Calculated properties

Within harmonic transition-state theory on optB88-vdW//rev-vdW-DF2, the reaction SiHBr2* → SiBr2* + H* on Si-terminated tetragonal WSi2(112) (remark: the same calculation in rev-vdW-DF2 missed its lab check on barriers) is found to have a log10 of the forward rate constant in s⁻¹ (200 °C) of 6.8, a log10 of the forward rate constant in s⁻¹ (300 °C) of 7.7, a log10 of the forward rate constant in s⁻¹ (400 °C) of 8.4 and a log10 of the backward rate constant in s⁻¹ (300 °C, per site at unit coverages) of 5.2.
the loss of one O atom from adsorbed OSiO to the Ir(111) surface, leaving SiO* and O* was studied in harmonic transition-state theory on r2SCAN+rVV10//rev-vdW-DF2 (remark: the same calculation in rev-vdW-DF2 missed its lab check on barriers), where its log10 of the forward rate constant in s⁻¹ (200 °C) equals 1.6, its log10 of the forward rate constant in s⁻¹ (300 °C) equals 3.7, its log10 of the forward rate constant in s⁻¹ (400 °C) equals 5.2 and its log10 of the backward rate constant in s⁻¹ (300 °C, per site at unit coverages) equals 5.7.
H transfer to the surface, AlH2(N(CH3)3)* → AlH(N(CH3)3)* + H*, on Ni(111) was studied in harmonic transition-state theory on RPBE//rev-vdW-DF2, where its log10 of the forward rate constant in s⁻¹ (200 °C) equals 13.0, its log10 of the forward rate constant in s⁻¹ (300 °C) equals 13.1, its log10 of the forward rate constant in s⁻¹ (400 °C) equals 13.1 and its log10 of the backward rate constant in s⁻¹ (300 °C, per site at unit coverages) equals 11.1.
the reaction AlH2* + CuI* → AlH2I* + Cu* on Cu(111) was studied in harmonic transition-state theory on RPBE//rev-vdW-DF2 (remark: close to its periodic image, so may depend on the cell's size; a lower minimum lies just before the saddle), where its log10 of the forward rate constant in s⁻¹ (200 °C, per site at unit coverages) equals 12.2, its log10 of the forward rate constant in s⁻¹ (300 °C, per site at unit coverages) equals 12.2 and its log10 of the forward rate constant in s⁻¹ (400 °C, per site at unit coverages) equals 12.2.
Within harmonic transition-state theory on optB88-vdW//rev-vdW-DF2, the reaction C6H6* → CHCHCHCHCHCH* on W(110) (remark: the same calculation in rev-vdW-DF2 missed its lab check on barriers) is found to have a log10 of the forward rate constant in s⁻¹ (200 °C) of 2.7, a log10 of the forward rate constant in s⁻¹ (300 °C) of 4.5, a log10 of the forward rate constant in s⁻¹ (400 °C) of 5.7, a log10 of the backward rate constant in s⁻¹ (300 °C) of 0.9 and a log10 of the reaction probability per collision from the gas (300 °C) of 0.0.
the NH3* + F* → NH2* + HF* step on the (110) surface of IrAl with mixed Al/Ir termination was studied in harmonic transition-state theory on RPBE//rev-vdW-DF2 (remark: a lower minimum lies just before the saddle), where its log10 of the forward rate constant in s⁻¹ (200 °C, per site at unit coverages) equals -0.5, its log10 of the forward rate constant in s⁻¹ (300 °C, per site at unit coverages) equals 1.6 and its log10 of the forward rate constant in s⁻¹ (400 °C, per site at unit coverages) equals 3.1.
Within harmonic transition-state theory on optB88-vdW//rev-vdW-DF2, the reaction Ru(acac)3* + H* → Ru(acac)2* + Hacac* on Ru(0001) (Hacac: acetylacetone (enol), acac: acetylacetonate) (remark: the same calculation in rev-vdW-DF2 missed its lab check on barriers; an adsorbed state has a lower form, perhaps behind a barrier; only an estimate, as no saddle converged) is found to have a log10 of the forward rate constant in s⁻¹ (200 °C, per site at unit coverages) of 3.3, a log10 of the forward rate constant in s⁻¹ (300 °C, per site at unit coverages) of 5.0 and a log10 of the forward rate constant in s⁻¹ (400 °C, per site at unit coverages) of 6.2.
Within harmonic transition-state theory on optB88-vdW//rev-vdW-DF2, the reaction COOH* → CO2* + H* on Si-terminated MnP-type RhSi(011) (axes b < a < c) (remark: the same calculation in rev-vdW-DF2 missed its lab check on barriers) is found to have a log10 of the forward rate constant in s⁻¹ (200 °C) of 6.6, a log10 of the forward rate constant in s⁻¹ (300 °C) of 7.7, a log10 of the forward rate constant in s⁻¹ (400 °C) of 8.5 and a log10 of the backward rate constant in s⁻¹ (300 °C, per site at unit coverages) of 3.8.
Within harmonic transition-state theory on RPBE//rev-vdW-DF2, the reaction NH* + O* → OH* + N* on Si-terminated C54-TiSi2(111) is found to have a log10 of the forward rate constant in s⁻¹ (200 °C, per site at unit coverages) of 6.9, a log10 of the forward rate constant in s⁻¹ (300 °C, per site at unit coverages) of 8.0, a log10 of the forward rate constant in s⁻¹ (400 °C, per site at unit coverages) of 8.7 and a log10 of the backward rate constant in s⁻¹ (300 °C, per site at unit coverages) of 10.9.
Within harmonic transition-state theory on RPBE//rev-vdW-DF2, cyclo[CH(O)CHCH2CH2CHCH]* + O* → cyclo[CH(O)CHCH2CHCHCH]* + OH* on Rh(211) is found to have a log10 of the forward rate constant in s⁻¹ (200 °C, per site at unit coverages) of 0.8, a log10 of the forward rate constant in s⁻¹ (300 °C, per site at unit coverages) of 2.9, a log10 of the forward rate constant in s⁻¹ (400 °C, per site at unit coverages) of 4.4 and a log10 of the backward rate constant in s⁻¹ (300 °C, per site at unit coverages) of -2.1.
Within harmonic transition-state theory on rev-vdW-DF2, Si3H8* + Cl* → SiH3SiH2SiH2* + HCl* on Si-terminated TaSi2(10-12) (remark: this method missed its lab check on barriers; only an estimate, as no saddle converged) is found to have a log10 of the forward rate constant in s⁻¹ (200 °C, per site at unit coverages) of 7.8, a log10 of the forward rate constant in s⁻¹ (300 °C, per site at unit coverages) of 8.5, a log10 of the forward rate constant in s⁻¹ (400 °C, per site at unit coverages) of 9.0 and a log10 of the backward rate constant in s⁻¹ (300 °C, per site at unit coverages) of 11.8.
Within harmonic transition-state theory on RPBE//rev-vdW-DF2, the reaction TiCpCl* → Ti(Cp)* + Cl* on Al-terminated Al3Ti(110) is found to have a log10 of the forward rate constant in s⁻¹ (200 °C) of 10.0, a log10 of the forward rate constant in s⁻¹ (300 °C) of 10.5, a log10 of the forward rate constant in s⁻¹ (400 °C) of 10.9 and a log10 of the backward rate constant in s⁻¹ (300 °C, per site at unit coverages) of 9.0.
Within harmonic transition-state theory on RPBE//rev-vdW-DF2, the reaction CH3* → CH2* + H* on Al-terminated θ-CuAl2(001) precovered with 8.2 CH3 per nm² (1.46 nm² cell) (remark: the surface itself rearranges; the layer rearranges into a higher form than its reference, and a lower one may exist) is found to have a log10 of the forward rate constant in s⁻¹ (200 °C) of -3.9, a log10 of the forward rate constant in s⁻¹ (300 °C) of -1.0, a log10 of the forward rate constant in s⁻¹ (400 °C) of 1.1 and a log10 of the backward rate constant in s⁻¹ (300 °C, per site at unit coverages) of 0.0.
Within harmonic transition-state theory on rev-vdW-DF2, the loss of one O atom from adsorbed CHCHO to the Mo(110) surface, leaving C2H2* and O* (remark: this method missed its lab check on barriers) is found to have a log10 of the forward rate constant in s⁻¹ (200 °C) of 13.0, a log10 of the forward rate constant in s⁻¹ (300 °C) of 13.1, a log10 of the forward rate constant in s⁻¹ (400 °C) of 13.1 and a log10 of the backward rate constant in s⁻¹ (300 °C, per site at unit coverages) of -7.9.
the elementary step *SiIN(C(CH3)(NCH(CH3)2))(CH(CH3)2) → *iPr-amd + *SiI on δ-Ni2Si(100) (Ni-terminated, axes b < a < c) (iPr-amd: N,N'-diisopropylacetamidinate) was studied in harmonic transition-state theory on RPBE//rev-vdW-DF2 (remark: the surface itself rearranges; the barrier may be too low, as DFT didn't follow the whole path), where its log10 of the forward rate constant in s⁻¹ (200 °C) equals 3.7, its log10 of the forward rate constant in s⁻¹ (300 °C) equals 5.2 and its log10 of the forward rate constant in s⁻¹ (400 °C) equals 6.2.
the reaction Al(CH3)2(Cp)* → Al(CH3)2* + (Cp)* on Al/Sc-terminated Al3Sc(111) was studied in harmonic transition-state theory on r2SCAN+rVV10//rev-vdW-DF2 (remark: the same calculation in rev-vdW-DF2 missed its lab check on barriers), where its log10 of the forward rate constant in s⁻¹ (200 °C) equals 10.5, its log10 of the forward rate constant in s⁻¹ (300 °C) equals 10.9, its log10 of the forward rate constant in s⁻¹ (400 °C) equals 11.2, its log10 of the backward rate constant in s⁻¹ (300 °C, per site at unit coverages) equals 1.8 and its log10 of the reaction probability per collision from the gas (300 °C) equals 0.0.
the reaction TiNBr* + H* → TiN* + HBr* on N/Ti-terminated TiN(100) was studied in harmonic transition-state theory on optB88-vdW//rev-vdW-DF2 (remark: the same calculation in rev-vdW-DF2 missed its lab check on barriers; freeing the products takes more than this barrier; only an estimate, as no saddle converged; a reactant or product has no intact minimum), where its log10 of the forward rate constant in s⁻¹ (200 °C, per site at unit coverages) equals -10.4, its log10 of the forward rate constant in s⁻¹ (300 °C, per site at unit coverages) equals -6.4 and its log10 of the forward rate constant in s⁻¹ (400 °C, per site at unit coverages) equals -3.5.
Within harmonic transition-state theory on RPBE//rev-vdW-DF2, the reaction cyclo[C(CHCH3)CCHCHCH]* → cyclo[C(CCH3)CCHCHCH]* + H* on Ni/Si-terminated NiSi(111) is found to have a log10 of the forward rate constant in s⁻¹ (200 °C) of 4.5, a log10 of the forward rate constant in s⁻¹ (300 °C) of 6.2, a log10 of the forward rate constant in s⁻¹ (400 °C) of 7.4 and a log10 of the backward rate constant in s⁻¹ (300 °C, per site at unit coverages) of 5.0.
the reaction SiI2N(C(CH3)(NCH3))(CH3)* → Me-amd* + SiI2* on Co/Si-terminated CoSi(100) (Me-amd: N,N'-dimethylacetamidinate) was studied in harmonic transition-state theory on optB88-vdW//rev-vdW-DF2 (remark: the same calculation in rev-vdW-DF2 missed its lab check on barriers; further bonds break past the saddle), where its log10 of the forward rate constant in s⁻¹ (200 °C) equals 12.1, its log10 of the forward rate constant in s⁻¹ (300 °C) equals 12.3, its log10 of the forward rate constant in s⁻¹ (400 °C) equals 12.4 and its log10 of the backward rate constant in s⁻¹ (300 °C, per site at unit coverages) equals 3.4.
Within harmonic transition-state theory on r2SCAN+rVV10//rev-vdW-DF2, *CH2CH → *C2H2 + *H on Al3Ta(110) (Al-terminated) (remark: the same calculation in rev-vdW-DF2 missed its lab check on barriers) is found to have a log10 of the forward rate constant in s⁻¹ (200 °C) of 3.1, a log10 of the forward rate constant in s⁻¹ (300 °C) of 4.7, a log10 of the forward rate constant in s⁻¹ (400 °C) of 5.9 and a log10 of the backward rate constant in s⁻¹ (300 °C, per site at unit coverages) of 9.6.
Within harmonic transition-state theory on RPBE//rev-vdW-DF2, the reaction SiI3N(C(CH3)(NCH3))(CH3)* → SiI2N(C(CH3)(NCH3))(CH3)* + I* on Ru/Si-terminated CsCl-type RuSi(110) (remark: a lower, chelated state may have been missed; the reactant is unbound in this method, so this means little) is found to have a log10 of the forward rate constant in s⁻¹ (200 °C) of 11.4, a log10 of the forward rate constant in s⁻¹ (300 °C) of 11.6 and a log10 of the forward rate constant in s⁻¹ (400 °C) of 11.7.
SiH3CH3* dissociation to CH3* + SiH3* on NbSi2(10-12)-Si was studied in harmonic transition-state theory on r2SCAN+rVV10//rev-vdW-DF2 (remark: the same calculation in rev-vdW-DF2 missed its lab check on barriers), where its log10 of the forward rate constant in s⁻¹ (200 °C) equals -0.7, its log10 of the forward rate constant in s⁻¹ (300 °C) equals 1.6, its log10 of the forward rate constant in s⁻¹ (400 °C) equals 3.3, its log10 of the backward rate constant in s⁻¹ (300 °C, per site at unit coverages) equals -2.4 and its log10 of the reaction probability per collision from the gas (300 °C) equals -7.2.
Within harmonic transition-state theory on optB88-vdW//rev-vdW-DF2, Mo(NH)F* → MoF* + NH* on the Mo/N-terminated β-Mo2N(001) surface (remark: the same calculation in rev-vdW-DF2 missed its lab check on barriers; the barrier may be far too high, as the path may not begin at the reactant's lowest pose) is found to have a log10 of the forward rate constant in s⁻¹ (200 °C) of 1.3, a log10 of the forward rate constant in s⁻¹ (300 °C) of 3.4, a log10 of the forward rate constant in s⁻¹ (400 °C) of 5.0 and a log10 of the backward rate constant in s⁻¹ (300 °C, per site at unit coverages) of 6.8.
Within harmonic transition-state theory on optB88-vdW//rev-vdW-DF2, the elementary step RuCl(CO)3* + AlH3Cl* → RuHCl(CO)3* + AlH2Cl* on Al-terminated RuAl(100) (remark: the same calculation in rev-vdW-DF2 missed its lab check on barriers; only an estimate, as no saddle converged) is found to have a log10 of the forward rate constant in s⁻¹ (200 °C, per site at unit coverages) of 3.8, a log10 of the forward rate constant in s⁻¹ (300 °C, per site at unit coverages) of 5.8, a log10 of the forward rate constant in s⁻¹ (400 °C, per site at unit coverages) of 7.2 and a log10 of the backward rate constant in s⁻¹ (300 °C, per site at unit coverages) of 9.5.
the elementary step SiH2CH2CHCH2* → CH2CHCH2* + SiH2* on CoSi2(110) with mixed Co/Si termination was studied in harmonic transition-state theory on r2SCAN+rVV10//rev-vdW-DF2 (remark: the same calculation in rev-vdW-DF2 missed its lab check on barriers; the barrier may be too low, as DFT didn't follow the whole path; a much lower path may exist), where its log10 of the forward rate constant in s⁻¹ (200 °C) equals 2.5, its log10 of the forward rate constant in s⁻¹ (300 °C) equals 4.6, its log10 of the forward rate constant in s⁻¹ (400 °C) equals 6.2 and its log10 of the backward rate constant in s⁻¹ (300 °C, per site at unit coverages) equals 5.4.
the reaction SiClF* → SiF* + Cl* on Si-terminated tetragonal MoSi2(112) was studied in harmonic transition-state theory on rev-vdW-DF2 (remark: this method missed its lab check on barriers), where its log10 of the forward rate constant in s⁻¹ (200 °C) equals 9.2, its log10 of the forward rate constant in s⁻¹ (300 °C) equals 9.8 and its log10 of the forward rate constant in s⁻¹ (400 °C) equals 10.2.
the surface reaction IrF3* → IrF2* + F* on the Si-terminated IrSi(011) surface (axes b < a < c) was studied in harmonic transition-state theory on optB88-vdW//rev-vdW-DF2 (remark: the same calculation in rev-vdW-DF2 missed its lab check on barriers; further bonds break past the saddle), where its log10 of the forward rate constant in s⁻¹ (200 °C) equals 12.0, its log10 of the forward rate constant in s⁻¹ (300 °C) equals 12.2, its log10 of the forward rate constant in s⁻¹ (400 °C) equals 12.4 and its log10 of the backward rate constant in s⁻¹ (300 °C, per site at unit coverages) equals 3.0.
Within harmonic transition-state theory on rev-vdW-DF2, Ta(NH2)(HI)I3* decomposition to Ta(NH2)I3* and HI* over the N-terminated (10-11) facet of epsilon-TaN (remark: this method missed its lab check on barriers; further bonds break past the saddle) is found to have a log10 of the forward rate constant in s⁻¹ (200 °C) of 10.4, a log10 of the forward rate constant in s⁻¹ (300 °C) of 10.8, a log10 of the forward rate constant in s⁻¹ (400 °C) of 11.1 and a log10 of the backward rate constant in s⁻¹ (300 °C, per site at unit coverages) of 0.3.
Within harmonic transition-state theory on rev-vdW-DF2, H2* + Br* → HBr* + H* on an Si-terminated Mo3Si(110) slab (remark: this method missed its lab check on barriers) is found to have a log10 of the forward rate constant in s⁻¹ (200 °C, per site at unit coverages) of 1.1, a log10 of the forward rate constant in s⁻¹ (300 °C, per site at unit coverages) of 3.3, a log10 of the forward rate constant in s⁻¹ (400 °C, per site at unit coverages) of 4.9 and a log10 of the backward rate constant in s⁻¹ (300 °C, per site at unit coverages) of 13.1.
Within harmonic transition-state theory on optB88-vdW//rev-vdW-DF2, the reaction (Cp)* → cyclo[CCHCHCHCH]* + H* on Al/Ni-terminated NiAl(110) (remark: the same calculation in rev-vdW-DF2 missed its lab check on barriers; the barrier may be too low, as DFT didn't follow the whole path) is found to have a log10 of the forward rate constant in s⁻¹ (200 °C) of 5.0, a log10 of the forward rate constant in s⁻¹ (300 °C) of 6.7, a log10 of the forward rate constant in s⁻¹ (400 °C) of 7.9 and a log10 of the backward rate constant in s⁻¹ (300 °C, per site at unit coverages) of 7.9.
Within harmonic transition-state theory on rev-vdW-DF2, the reaction Al(N(CH3)2)2(iPr-amd)* → Al(N(CH3)2)(iPr-amd)* + N(CH3)2* on Al/Co-terminated CoAl(110) (iPr-amd: N,N'-diisopropylacetamidinate) (remark: this method missed its lab check on barriers) is found to have a log10 of the forward rate constant in s⁻¹ (200 °C) of 7.8, a log10 of the forward rate constant in s⁻¹ (300 °C) of 8.8, a log10 of the forward rate constant in s⁻¹ (400 °C) of 9.5, a log10 of the backward rate constant in s⁻¹ (300 °C, per site at unit coverages) of 0.4 and a log10 of the reaction probability per collision from the gas (300 °C) of 0.0.
Within harmonic transition-state theory on optB88-vdW//rev-vdW-DF2, the surface reaction TiI4(a) → TiI3(a) + I(a) on the Si termination of TiSi(210) (unit cell axes b < c < a) (remark: the same calculation in rev-vdW-DF2 missed its lab check on barriers) is found to have a log10 of the forward rate constant in s⁻¹ (200 °C) of 12.2, a log10 of the forward rate constant in s⁻¹ (300 °C) of 12.2, a log10 of the forward rate constant in s⁻¹ (400 °C) of 12.3, a log10 of the backward rate constant in s⁻¹ (300 °C, per site at unit coverages) of 10.3 and a log10 of the reaction probability per collision from the gas (300 °C) of 0.0.